{"compound": "adsorbed CF on bare Co(0001)", "system": "coverage 1.19 × 10¹⁴ cm⁻², molecular state", "method": "rev-vdW-DF2", "shortest C-Co bond length between adsorbate and surface [Å]": 1.87}